First-principles data

[DFT (r2SCAN)] O7SbSm3 (Cmcm), (001) surface plane: surface energy = 1.32 J/m²